Within HSE06, orthorhombic GaBi$_3$O$_6$ (Cmc2$_1$) is found to have a theoretical band gap of 3.80 eV.

orthorhombic AlNb$_5$C$_2$ (Immm) was studied in r²SCAN, where its formation energy from the elements equals -0.35 eV per atom.

monoclinic BeZr$_2$As (P2$_1$/m) was studied in r²SCAN, where its density equals 6.50 g cm⁻³, its energy relative to competing phases equals -29 meV/atom, its crystal binding energy relative to isolated atoms equals 5.40 eV per atom and its electronic DOS g(E$_F$) equals 0.46 per eV per atom.

Within r²SCAN, orthorhombic Sc$_3$Se$_2$S$_2$ (Cmmm) is found to have a shear modulus of 51 GPa and an elastic modulus (E) of 124 GPa.

TcCo5Ga4 (P4/mmm) was studied in r²SCAN, where its V/N equals 12.0 Å3/atom.

triclinic Bi$_{16}$La$_{16}$O$_{47}$Se (P1) was studied in B3LYP, where its magnetization M equals 0.00 μ_B/atom.

Within a search for surface states (r2SCAN), cubic SnPtS (P2$_1$3) (face: (1 0 0), atoms: as cut) is found to have a theoretical combined extension of occupied and unoccupied surface states into the gap of 0.87 eV.

Within r²SCAN, cubic ScLa$_3$O$_6$ (Ia$\bar{3}$) is found to have a density of 5.57 g cm⁻³ and a crystal binding energy relative to isolated atoms of 6.92 eV per atom.